Simulation summary

Cs3LaPu2Se6 [C2/m] / r2SCAN+rVV10 / electrons per atom (filled shells, Pu 5f): 5.3 / band centre from the valence band top (filled shells, Pu 5f): -0.60 eV / electrons per atom (filled shells, Se 4p): 4.8 / band centre from the valence band top (filled shells, Se 4p): -2.20 eV
BaFePoO$_{6}$ [C2] / r2SCAN+U / electrons per atom (filled shells, Ba 5p): 5.9 / band centre from the valence band top (filled shells, Ba 5p): -10.44 eV / electrons per atom (filled shells, Fe 3d): 5.6 / band centre from the valence band top (filled shells, Fe 3d): -5.65 eV / electrons per atom (filled shells, Po 6p): 1.3 / band centre from the valence band top (filled shells, Po 6p): -4.83 eV
Ti$_{2}$CrNiIr$_{2}$Al$_{2}$ [P$\bar{4}$m2] / r²SCAN / electrons per atom (filled shells, Ti 3d): 2.9 / band centre from the Fermi level (filled shells, Ti 3d): -2.81 eV / electrons per atom (filled shells, Cr 3d): 5.2 / band centre from the Fermi level (filled shells, Cr 3d): -2.32 eV / electrons per atom (filled shells, Ni 3d): 8.9 / band centre from the Fermi level (filled shells, Ni 3d): -2.47 eV
CrZrSnO$_{6}$ [P4$_{2}$nm] / r2SCAN+U / electrons per atom (filled shells, Sn 5p): 0.9 / band centre from the valence band top (filled shells, Sn 5p): -4.25 eV / electrons per atom (filled shells, O 2p): 4.9 / band centre from the valence band top (filled shells, O 2p): -2.61 eV